rhombohedral KNbO3 (R3m), neutral O vacancy, 35-atom cell, from the pure elements; DFT (PBE); defect formation enthalpy ΔH_f: 4.7 eV
MgLiAs (F4̄3m, no. 216), neutral antisite Li on the Mg sublattice, 48-atom cell, μ_i = μ_i(pure element); DFT (PBE); defect formation enthalpy ΔH_f: 0.7 eV